Computed values

Task: estimate the r2SCAN meta-GGA result for TaAgZn2 (P4/mmm, tetragonal).
Answer: states at Fermi level with spin-orbit coupling 0.31 per eV per atom